compound & case & functional & remark & bond dissociation energy at 0 K [eV] \\
\hline
CuCl(CO)(g) dissociating to CuCl(g) and CO(g) & - & B2GP-PLYP-D3(BJ)//ωB97X-D3(BJ) & not checked against measurements & 1.92 \\
gas-phase dissociation Ge(OH)(acac) → Ge(acac) + OH & acac: acetylacetonato & PBE0-D3(BJ)//ωB97X-D3(BJ) & not checked against measurements & 4.26 \\
dissociation of SiH₂FCl into SiH₂Cl and F in the gas phase & - & CCSD(T)//ωB97X-D3(BJ) & not checked against measurements & 6.63 \\
dissociation of SbOBr into SbO and Br in the gas phase & - & PBE0-D3(BJ)//ωB97X-D3(BJ) & not checked against measurements & 2.92 \\
gas-phase dissociation ZnHMe → ZnH + CH3 & - & r2SCAN-D4//ωB97X-D3(BJ) & not checked against measurements & 2.91 \\
dissociation of TeO₂F into TeO₂ and F in the gas phase & - & B2GP-PLYP-D3(BJ)//ωB97X-D3(BJ) & not checked against measurements & 2.18 \\
gas-phase dissociation Hf(OiPr)3 → Hf(OiPr)2 + OiPr & - & ωB97M-V//ωB97X-D3(BJ) & not checked against measurements & 4.83 \\
ZrF₂(OH)₂(g) dissociating to ZrF₂(OH)(g) and OH(g) & - & B2GP-PLYP-D3(BJ)//ωB97X-D3(BJ) & not checked against measurements & 5.51 \\
the gas-phase dissociation CH2FCH2 → C2H3F + H & parent molecule: 2-fluoroethyl radical & B2GP-PLYP-D3(BJ)//ωB97X-D3(BJ) & not checked against measurements & 1.37 \\
dissociation of gaseous Al(NH₂) into Al and NH₂ & - & ωB97M-V//ωB97X-D3(BJ) & not checked against measurements & 4.44 \\
gas-phase dissociation Ru(PhEt)(cod) → Ru(cod) + PhEt & PhEt: ethylbenzene, cod: 1,5-cyclooctadiene & PBE0-D3(BJ)//ωB97X-D3(BJ) & not checked against measurements & 2.51 \\
W(CO)₅(NH₃)(g) dissociating to W(CO)₅(g) and NH₃(g) & - & B2GP-PLYP-D3(BJ)//ωB97X-D3(BJ) & not checked against measurements & 1.51 \\
the gas-phase dissociation SnMe3(dmae) → SnMe2(dmae) + CH3 & dmae: 2-dimethylaminoethoxo & r2SCAN-D4//ωB97X-D3(BJ) & not checked against measurements & 2.45 \\
dissociation of CClI₃ into CI₃ and Cl in the gas phase & - & ωB97M-V//ωB97X-D3(BJ) & not checked against measurements & 2.85 \\
the gas-phase dissociation InMePh → InPh + CH3 & - & PBE0-D3(BJ)//ωB97X-D3(BJ) & not checked against measurements & 1.07 \\
dissociation of POCl₃ into PCl₃ and O in the gas phase & - & PBE0-D3(BJ)//ωB97X-D3(BJ) & not checked against measurements & 5.15 \\